Computed values

Q: What does r²SCAN give for Mo3Rh5 in Cmmm, orthorhombic?
A: The Bader partial charge averaged over Mo sites is 0.78 e and the Bader partial charge averaged over Rh sites is -0.47 e.

Task: estimate the r²SCAN result for Cs2SrCd2O4 in C2/m.
Answer: energy spacing of the two uppermost valence bands 0.03 eV

Q: What does r²SCAN give for CoAl2 in I4/mmm, tetragonal?
A: The d ln M/d ln V is 1.43 and the bulk modulus −V(∂P/∂V) is 143 GPa.

Q: What does r2SCAN+rVV10 give for C5H8O4 in C2/c, monoclinic?
A: The effective mass of electrons is 6.50 m₀.